At the GGA-PBEsol level, zinc tungsten oxide [No. 1] shows an E − E(P2/c ordering) of 101.5 meV/atom.